Relaxed structures from a DFT study of Fe on Al's site at the As core of the 90° Shockley partial in AlAs (F-43m)

They can include metastable forms and reference structures, such as a clean host or a free molecule. Learned potentials proposed many of the starting structures, and made any amorphous part.

The defect in the dipole's cell (Al287As288Fe, charge -1, net moment 4 μB), relaxed in r2SCAN:
576
Lattice="19.6482 -19.728 0.0167 22.0094 19.728 -0.0284 0 0 16.0645" pbc="T T T"
Al 22.733 -16.022 0.012
As 15.679 -13.556 0.011
As 22.633 -13.561 0.008
Al 18.007 -12.733 0.011
As 10.989 -10.262 0.023
As 17.977 -10.269 0.009
Al 20.303 -9.45 0.007
As 20.336 -6.987 0.01
Al 22.657 -6.163 0.006
Al 29.559 -6.237 0.012
Al 8.611 -6.121 0.017
As 29.6 -3.758 0.007
As 8.518 -3.666 0.018
As 22.799 -3.697 0
Al 3.813 -2.861 0.009
Al 18.217 -2.87 0
As 18.588 -0.427 -0.006
Al 1.098 0.418 0.013
Al 7.931 0.405 0.038
As 35.472 2.832 0.01
As 21.2 2.875 -0.005
Al 23.529 3.714 -0.008
Al 37.797 3.709 -0.014
Al 16.689 3.757 -0.001
As 30.652 6.122 0.039
As 16.754 6.198 0.006
As 23.638 6.173 -0.001
Al 19.049 7.002 0
Al 25.966 6.991 0.005
Al 32.989 6.977 0.004
As 12.155 9.409 -0.005
As 19.066 9.453 0.005
As 26 9.455 0
Al 14.45 10.215 0.031
Al 21.365 10.283 -0.004
Al 28.327 10.284 0.012
As 21.323 12.743 -0.009
As 28.3 12.748 -0.006
Al 16.716 13.477 -0.002
Al 23.629 13.569 -0.012
As 23.511 16.028 -0.024
Al 18.877 16.826 -0.024
As 3.435 -0.415 0.071
Al 30.635 3.638 0.1
As 14.432 12.661 0.073
Al 31.913 -3.033 0.221
Al 13.979 0.614 0.251
As 32.473 -0.618 0.742
Al 11.653 0.606 1.36
As 34.775 -0.62 1.749
As 12.261 -3.574 1.859
As 28.851 -0.475 1.939
Al 24.38 0.426 1.932
As 10.97 2.93 1.921
As 16.976 -16.842 2.013
Al 19.291 -16.013 2.018
As 19.174 -13.556 2.016
As 26.066 -13.524 1.991
Al 14.478 -12.758 2.02
Al 21.488 -12.735 2.014
As 14.475 -10.276 2.015
As 21.453 -10.276 2.012
As 28.337 -10.276 1.997
Al 30.656 -9.528 2.011
Al 9.829 -9.395 2.035
Al 16.814 -9.446 2.018
Al 23.763 -9.448 2.01
As 30.641 -7.094 2.025
As 16.855 -6.977 2.023
As 23.79 -6.991 2.011
As 9.842 -6.903 2.023
Al 19.194 -6.16 2.018
Al 26.105 -6.191 2
Al 12.193 -6.057 1.953
As 5.031 -3.667 2.026
As 19.335 -3.697 2.019
As 26.198 -3.725 1.999
Al 35.144 -3.055 2.015
Al 21.678 -2.862 2.003
Al 28.508 -2.941 2.005
Al 14.706 -2.815 1.986
As 22.028 -0.409 1.987
Al 17.551 0.408 2.032
Al 39.317 0.432 1.969
As 4.227 2.871 1.999
As 17.771 2.869 2.007
As 24.698 2.879 1.991
Al 34.195 3.587 2.02
Al 20.073 3.704 2.008
Al 27.064 3.683 2.001
Al 6.491 3.758 1.963
Al 13.237 3.791 1.972
As 34.149 6.086 2.003
As 13.298 6.223 2.009
As 20.18 6.164 2.009
As 27.142 6.154 2.009
Al 8.717 7.014 1.957
Al 15.604 6.985 2.016
Al 22.487 7 2.008
As 15.613 9.428 2.033
As 22.523 9.463 2.006
As 29.515 9.453 2.021
Al 17.906 10.25 2.015
Al 24.838 10.293 2.007
As 17.87 12.705 2.016
As 24.811 12.757 1.999
Al 20.156 13.546 2.002
Al 27.132 13.597 2.004
As 20.036 16.006 1.986
Al 22.322 16.85 1.982
As 21.986 19.305 1.985
Al 32.931 -6.318 2.121
Al 7.358 -2.788 2.059
As 15.275 -0.422 2.063
Al 4.644 0.426 2.054
Al 29.487 6.967 2.05
As 7.023 -0.341 2.179
As 31.765 2.783 2.154
As 32.887 -3.877 2.263
Al 31.08 0.407 2.476
As 11.798 -0.388 3.677
Al 11.205 -2.757 3.929
As 38.112 -0.424 3.919
Al 27.706 0.414 3.895
Al 35.732 0.414 3.885
As 20.442 -16.85 4.024
Al 22.746 -16.021 4.027
As 15.677 -13.564 4.023
As 22.631 -13.566 4.022
Al 18.006 -12.738 4.022
Al 24.932 -12.74 4.016
As 10.991 -10.272 4.035
As 17.981 -10.276 4.021
As 24.887 -10.289 4.018
Al 20.306 -9.455 4.02
Al 27.194 -9.494 4.011
Al 13.317 -9.398 4.015
As 27.183 -7.054 4.018
As 20.345 -6.994 4.019
As 13.337 -6.908 3.994
Al 29.502 -6.345 4.024
Al 22.664 -6.164 4.016
Al 15.698 -6.121 4.027
Al 8.685 -6.003 4.035
As 29.488 -3.921 4.005
As 36.281 -3.776 4.047
As 15.805 -3.655 4.036
As 22.791 -3.703 4.01
As 8.715 -3.488 4.039
Al 3.792 -2.87 4.024
Al 18.191 -2.852 4.023
Al 25.112 -2.883 4.005
As 3.442 -0.419 4.017
As 25.405 -0.423 3.976
Al 1.122 0.424 3.998
Al 14.096 0.389 4.039
Al 20.926 0.421 4.027
As 28.214 2.842 4.031
As 14.328 2.86 3.966
As 21.213 2.876 4.012
As 35.45 2.859 4.008
As 7.565 3.014 3.998
Al 16.625 3.685 4.007
Al 23.541 3.711 4.003
Al 37.793 3.701 3.986
Al 9.867 3.786 3.951
As 16.724 6.143 4.021
As 9.858 6.23 3.961
As 23.651 6.177 4.011
Al 12.158 7.013 4.01
Al 19.025 6.97 4.016
Al 25.978 7.005 4.013
Al 32.99 6.964 4.019
As 12.15 9.448 4.021
As 19.056 9.427 4.018
As 26.023 9.478 4.012
Al 14.463 10.203 4.048
Al 21.355 10.268 4.015
Al 28.354 10.325 4.021
As 21.319 12.729 4.008
As 28.361 12.812 4.007
Al 16.72 13.493 4.031
Al 23.622 13.56 4.004
As 23.497 16.018 3.992
Al 18.876 16.848 3.984
As 18.584 -0.41 4.08
Al 30.622 3.628 4.15
As 30.648 6.112 4.082
As 14.449 12.64 4.09
Al 31.7 -3.054 4.268
Al 8.047 0.615 4.272
As 31.188 -0.629 4.802
Al 10.369 0.604 5.383
As 28.876 -0.62 5.778
As 34.804 -0.484 5.927
Al 39.298 0.421 5.936
As 10.98 2.936 5.938
As 16.956 -16.851 6.024
Al 19.279 -16.024 6.03
As 19.166 -13.564 6.033
As 26.065 -13.523 6.039
Al 14.513 -12.72 6.031
Al 21.482 -12.743 6.032
As 21.445 -10.284 6.03
As 28.339 -10.274 6.023
As 14.491 -10.25 6.019
Al 23.756 -9.458 6.026
Al 30.651 -9.503 6.049
Al 9.83 -9.398 6.042
Al 16.828 -9.438 6.027
As 30.64 -7.065 6.046
As 16.868 -6.977 6.021
As 23.775 -7.004 6.027
As 9.841 -6.906 6.039
Al 19.205 -6.16 6.025
Al 26.091 -6.22 6.035
Al 12.19 -6.058 6.023
As 26.16 -3.764 6.023
As 5.008 -3.698 6.024
As 19.343 -3.702 6.02
As 12.251 -3.571 6.023
Al 28.472 -3.045 6.01
Al 35.12 -2.952 6.037
Al 21.684 -2.867 6.022
Al 7.322 -2.805 6.03
As 22.044 -0.418 6.027
Al 24.362 0.438 6.005
As 4.218 2.877 6.025
As 17.748 2.865 6.021
As 24.683 2.889 6.019
Al 13.269 3.723 5.982
Al 20.063 3.693 6.017
Al 27.034 3.71 6.016
Al 6.492 3.758 6.031
As 13.292 6.174 6.003
As 20.174 6.156 6.023
As 27.133 6.174 6.027
As 34.196 6.163 6.025
Al 8.719 7.01 5.983
Al 15.593 6.968 6.031
Al 22.485 6.99 6.018
As 22.519 9.452 6.021
As 29.511 9.468 6.036
Al 17.906 10.234 6.027
Al 24.835 10.279 6.019
As 17.884 12.686 6.024
As 24.801 12.741 6.012
Al 20.161 13.551 6.013
Al 27.12 13.575 6.01
As 20.038 16.016 5.996
Al 22.325 16.858 5.998
As 22.002 19.317 5.973
Al 32.941 -6.308 6.111
Al 14.668 -2.793 6.064
As 6.749 -0.408 6.103
Al 4.476 0.416 6.063
Al 17.383 0.417 6.073
Al 34.273 3.697 6.051
Al 29.475 6.989 6.065
As 15.61 9.415 6.053
As 32.905 -3.864 6.198
As 14.997 -0.349 6.187
As 31.942 2.833 6.173
Al 32.59 0.449 6.492
As 10.222 -0.404 7.682
Al 10.839 -2.782 7.937
Al 27.945 0.425 7.912
Al 35.957 0.396 7.888
As 20.432 -16.853 8.041
Al 22.734 -16.021 8.045
As 15.679 -13.556 8.042
As 22.634 -13.56 8.04
Al 18.008 -12.732 8.043
Al 24.926 -12.696 8.034
As 17.978 -10.269 8.04
As 24.901 -10.249 8.036
Al 13.326 -9.424 8.032
Al 20.304 -9.45 8.039
Al 27.216 -9.449 8.036
As 13.368 -6.951 8.009
As 20.339 -6.987 8.037
As 27.233 -6.997 8.043
Al 22.661 -6.163 8.038
Al 8.611 -6.121 8.05
Al 15.72 -6.146 8.033
As 36.278 -3.8 8.023
As 15.855 -3.691 8.028
As 22.797 -3.698 8.032
Al 3.813 -2.861 8.042
Al 18.217 -2.87 8.034
Al 25.125 -2.872 8.032
As 18.588 -0.427 8.027
As 25.565 -0.419 7.952
As 38.262 -0.434 7.974
Al 1.099 0.418 8.045
Al 20.907 0.422 8.015
As 35.472 2.833 8.041
As 7.629 2.879 8.012
As 21.201 2.875 8.028
As 28.244 2.868 8.001
As 14.406 3.013 8.018
Al 23.529 3.714 8.026
Al 37.797 3.71 8.018
Al 9.885 3.77 7.953
Al 16.689 3.757 8.032
As 9.854 6.211 7.986
As 16.755 6.198 8.041
As 23.638 6.174 8.032
Al 12.162 6.983 8.012
Al 19.05 7.002 8.034
Al 25.966 6.991 8.037
Al 32.989 6.977 8.037
As 12.153 9.417 8.026
As 19.067 9.454 8.04
As 26 9.456 8.033
Al 21.365 10.283 8.029
Al 28.327 10.284 8.044
As 21.324 12.743 8.025
As 28.3 12.749 8.027
Al 16.724 13.478 8.024
Al 23.63 13.569 8.021
As 23.511 16.028 8.008
Al 18.88 16.828 8.008
As 10.99 -10.262 8.055
Al 29.556 -6.227 8.063
As 8.518 -3.666 8.05
As 29.598 -3.749 8.055
As 3.435 -0.415 8.103
Al 7.931 0.406 8.071
Al 30.636 3.638 8.131
As 30.652 6.122 8.07
Al 14.452 10.216 8.06
As 14.443 12.661 8.1
Al 31.913 -3.032 8.27
Al 13.979 0.614 8.284
As 32.473 -0.615 8.779
Al 11.653 0.608 9.392
As 34.777 -0.621 9.781
As 12.261 -3.574 9.891
As 16.974 -16.843 10.045
Al 19.289 -16.014 10.05
As 19.173 -13.557 10.048
As 26.068 -13.524 10.025
Al 21.487 -12.736 10.047
As 14.476 -10.276 10.046
As 21.451 -10.277 10.044
As 28.339 -10.269 10.04
Al 30.652 -9.49 10.042
Al 16.815 -9.446 10.05
Al 23.762 -9.447 10.049
As 30.645 -7.076 10.04
As 23.788 -6.991 10.038
Al 19.197 -6.161 10.048
Al 12.194 -6.057 9.985
As 26.206 -3.729 10.033
Al 35.141 -3.057 10.049
Al 21.679 -2.864 10.038
Al 14.707 -2.815 10.019
As 28.853 -0.465 9.967
As 22.03 -0.411 10.019
Al 24.382 0.425 9.968
Al 39.316 0.432 10.001
As 4.227 2.871 10.032
As 10.97 2.932 9.954
As 17.771 2.869 10.04
As 24.7 2.878 10.024
Al 20.073 3.705 10.041
Al 27.065 3.683 10.035
Al 6.492 3.759 9.996
Al 13.235 3.797 10.004
As 34.149 6.087 10.035
As 13.294 6.231 10.041
As 20.18 6.164 10.042
As 27.143 6.154 10.041
Al 8.716 7.025 9.992
Al 15.601 6.99 10.048
Al 22.487 7 10.041
As 22.522 9.463 10.04
Al 17.901 10.252 10.048
Al 24.838 10.292 10.04
As 17.865 12.706 10.05
As 24.81 12.757 10.033
Al 20.152 13.546 10.035
Al 27.131 13.597 10.037
As 20.036 16.006 10.019
Al 22.322 16.849 10.015
As 21.986 19.304 10.016
Al 14.479 -12.758 10.052
Al 9.829 -9.394 10.067
As 16.857 -6.977 10.054
As 9.842 -6.902 10.056
Al 32.917 -6.322 10.143
Al 26.111 -6.2 10.069
As 5.03 -3.667 10.058
As 19.336 -3.698 10.052
Al 28.518 -2.934 10.077
Al 7.357 -2.788 10.092
As 15.275 -0.421 10.097
Al 4.643 0.426 10.087
Al 17.551 0.408 10.066
Al 34.195 3.589 10.053
Al 29.487 6.967 10.083
As 15.608 9.432 10.067
As 29.516 9.453 10.053
As 7.023 -0.341 10.211
As 31.766 2.787 10.185
As 32.891 -3.879 10.301
Al 31.078 0.413 10.513
As 11.797 -0.387 11.708
Al 27.713 0.412 11.931
Al 35.731 0.413 11.918
Al 24.926 -12.745 12.049
Al 27.177 -9.469 12.047
Al 13.318 -9.397 12.047
As 13.338 -6.908 12.026
Fe 29.5 -6.378 12.043
Al 22.666 -6.169 12.049
As 29.496 -3.968 12.019
As 22.794 -3.706 12.043
Al 25.119 -2.889 12.037
Al 11.205 -2.757 11.961
As 3.442 -0.419 12.049
As 25.41 -0.426 12.008
As 38.111 -0.425 11.951
Al 1.121 0.422 12.03
As 14.326 2.863 11.997
As 21.214 2.875 12.044
As 35.449 2.859 12.04
As 7.566 3.014 12.03
Al 16.623 3.687 12.039
Al 23.543 3.71 12.036
Al 37.792 3.701 12.019
Al 9.867 3.79 11.983
As 9.857 6.232 11.993
As 23.651 6.176 12.043
Al 12.152 7.029 12.042
Al 19.023 6.972 12.048
Al 25.979 7.004 12.046
As 26.024 9.477 12.044
Al 21.352 10.268 12.047
As 21.315 12.729 12.041
As 28.361 12.812 12.04
Al 23.619 13.559 12.037
As 23.496 16.017 12.025
Al 18.874 16.847 12.017
As 20.439 -16.853 12.056
Al 22.742 -16.026 12.06
As 15.677 -13.565 12.055
As 22.626 -13.573 12.055
Al 18.006 -12.739 12.055
As 10.992 -10.271 12.067
As 17.98 -10.277 12.053
As 24.879 -10.302 12.051
Al 20.304 -9.456 12.052
As 27.189 -7.056 12.058
As 20.344 -6.995 12.05
Al 15.7 -6.121 12.059
Al 8.685 -6.003 12.067
As 36.28 -3.776 12.08
As 15.806 -3.655 12.069
As 8.715 -3.487 12.071
Al 3.792 -2.871 12.057
Al 18.192 -2.853 12.056
As 18.585 -0.411 12.112
Al 14.095 0.392 12.071
Al 20.927 0.42 12.059
As 28.216 2.842 12.065
As 16.721 6.146 12.053
As 30.649 6.114 12.114
Al 32.991 6.966 12.051
As 19.052 9.429 12.051
As 12.139 9.461 12.054
Al 14.45 10.213 12.08
Al 28.354 10.325 12.053
As 14.434 12.647 12.124
Al 16.705 13.492 12.065
Al 30.623 3.63 12.183
Al 31.669 -3.056 12.296
Al 8.047 0.615 12.304
As 31.191 -0.622 12.835
Al 10.369 0.604 13.415
As 28.881 -0.628 13.81
As 28.341 -10.274 14.048
Al 26.085 -6.231 14.038
Al 28.488 -3.066 13.996
As 34.803 -0.483 13.96
Al 24.365 0.436 14.034
Al 39.297 0.42 13.968
As 10.98 2.936 13.969
Al 13.267 3.728 14.013
Al 20.063 3.693 14.048
As 13.289 6.178 14.033
Al 8.718 7.016 14.013
As 24.8 12.741 14.044
Al 20.153 13.551 14.046
Al 27.12 13.574 14.042
As 20.036 16.015 14.029
Al 22.324 16.857 14.031
As 22.001 19.316 14.006
As 16.955 -16.853 14.057
Al 19.277 -16.025 14.063
As 19.164 -13.566 14.065
As 26.064 -13.525 14.071
Al 14.514 -12.719 14.063
Al 21.48 -12.745 14.064
As 21.441 -10.286 14.064
As 14.492 -10.249 14.052
Al 23.751 -9.458 14.053
Al 30.649 -9.474 14.09
Al 9.83 -9.398 14.074
Al 16.828 -9.438 14.06
As 30.623 -7.061 14.08
As 16.869 -6.977 14.054
As 23.764 -7.006 14.067
As 9.842 -6.906 14.071
Al 32.905 -6.319 14.149
Al 19.207 -6.161 14.057
Al 12.191 -6.057 14.055
As 26.168 -3.77 14.053
As 5.007 -3.699 14.056
As 19.345 -3.703 14.053
As 12.252 -3.571 14.055
Al 35.11 -2.955 14.067
Al 21.686 -2.869 14.052
Al 7.322 -2.805 14.062
Al 14.668 -2.793 14.095
As 6.749 -0.408 14.136
As 22.046 -0.42 14.059
Al 4.475 0.415 14.095
Al 17.383 0.418 14.105
As 4.217 2.875 14.057
As 17.747 2.865 14.052
As 24.684 2.888 14.051
Al 27.036 3.707 14.05
Al 34.274 3.7 14.084
Al 6.491 3.757 14.063
As 20.173 6.156 14.054
As 27.134 6.172 14.061
As 34.197 6.165 14.058
Al 15.589 6.973 14.063
Al 22.484 6.989 14.05
Al 29.476 6.989 14.097
As 15.604 9.419 14.084
As 22.518 9.452 14.052
As 29.511 9.468 14.068
Al 17.901 10.236 14.06
Al 24.834 10.279 14.051
As 17.874 12.687 14.058
As 32.899 -3.868 14.22
As 14.997 -0.348 14.218
As 31.945 2.841 14.208
Al 32.589 0.456 14.52
As 10.222 -0.404 15.714
Al 27.951 0.416 15.937
Al 35.957 0.395 15.918
As 13.368 -6.951 16.041
Al 25.128 -2.871 16.048
Al 10.839 -2.782 15.969
As 25.566 -0.419 15.985
As 38.261 -0.435 16.007
Al 20.907 0.422 16.045
As 7.628 2.878 16.044
As 28.246 2.861 16.037
As 14.405 3.013 16.047
Al 9.884 3.768 15.984
As 9.854 6.208 16.015
Al 12.162 6.977 16.048
As 20.432 -16.853 16.073
Al 24.925 -12.697 16.063
As 24.9 -10.25 16.064
Al 27.215 -9.451 16.052
Al 13.326 -9.424 16.065
As 27.232 -6.998 16.063
Al 15.72 -6.146 16.065
As 36.274 -3.8 16.054
As 15.855 -3.691 16.06
